With r2SCAN+rVV10 with HSE06 band edges, we obtain for Mn on La's site in SrLaSbTe (space group R3m) (remark: further charges may be stable) an unpaired-electron count n_unp at a net charge of +1 of 3, an unpaired-electron count n_unp at a net charge of 0 of 4 and an unpaired-electron count n_unp at a net charge of -1 of 5.
With r2SCAN with HSE06 band edges, we obtain for interstitial H in Li4SeO5 (space group C2/c) an unpaired-electron count n_unp at a net charge of +1 of 0.00, an unpaired-electron count n_unp at a net charge of 0 of 1 and an unpaired-electron count n_unp at a net charge of -1 of 0.00.
With r2SCAN+rVV10 with HSE06 band edges, we obtain for a N vacancy (V_N) in cubic Sr₃BiN (space group No. 221) (remark: further charges may be stable) an unpaired-electron count n_unp at a net charge of +2 of 1.
With r2SCAN with HSE06 band edges, we obtain for a N substitutional on Se (N_Se) in rocksalt MgSe (space group No. 225) (remark: further charges may be stable) an unpaired-electron count n_unp at a net charge of 0 of 1 and an unpaired-electron count n_unp at a net charge of -1 of 0.00.
With r2SCAN+rVV10 with HSE06 band edges, we obtain for a Se-on-Cd antisite (Se_Cd) in cubic Cd₄Te₃Se (space group No. 215) an unpaired-electron count n_unp at a net charge of +1 of 1, an unpaired-electron count n_unp at a net charge of 0 of 0.00 and an unpaired-electron count n_unp at a net charge of -2 of 0.00.
With r2SCAN with HSE06 band edges, we obtain for a Rh vacancy (V_Rh) in orthorhombic Rh₂O₃ (space group No. 60) (remark: further charges may be stable) an unpaired-electron count n_unp at a net charge of 0 of 3, an unpaired-electron count n_unp at a net charge of -1 of 2, an unpaired-electron count n_unp at a net charge of -2 of 1 and an unpaired-electron count n_unp at a net charge of -3 of 0.00.
Calculations on Br vacancy in NdMoO4Br (space group P-1) (site 2i at 0.24 0.03 0.48) with r2SCAN with HSE06 band edges (remark: further charges may be stable) yield an unpaired-electron count n_unp at a net charge of +1 of 0.00 and an unpaired-electron count n_unp at a net charge of 0 of 1.
With r2SCAN with HSE06 band edges, we obtain for an O vacancy (V_O) in monoclinic Li₂HfO₃ (space group No. 15) (site 8f at 0.23 0.42 0.51) an unpaired-electron count n_unp at a net charge of +2 of 0.00, an unpaired-electron count n_unp at a net charge of +1 of 1, an unpaired-electron count n_unp at a net charge of 0 of 0.00, an unpaired-electron count n_unp at a net charge of -1 of 1 and an unpaired-electron count n_unp at a net charge of -2 of 2.